Simulation summary

Interstitial Ir in monoclinic HfO2 (space group P21/c) (net spin 0 μB at charge +1 and 1 μB at charge 0) was studied in r2SCAN (remark: one charge is never the lowest (negative U); such energies were too low in their lab check), where its E$_{abs}$ for electron photoemission to the conduction band from q = 0 (vertical) equals 2.42 eV.